DFT results

Sc₃CoPb₃Ge₂ (space group No. 189), lattice parameters set to Sc₃CoGa₃Ge₂ values / LDA / calculated band-gap energy 0.00 eV
RhAgP2O8 (space group C2/m), +2% biaxial strain in the (001) plane / r²SCAN / calculated band-gap energy 0.00 eV
C₉H₁₀As₂ (space group No. 4) / rVV10 / calculated band-gap energy 2.70 eV
indium tantalate (InTaO₄) (space group No. 63), -2.4% biaxial (001) strain at constant perpendicular cell length / HSE06 / calculated band-gap energy 4.68 eV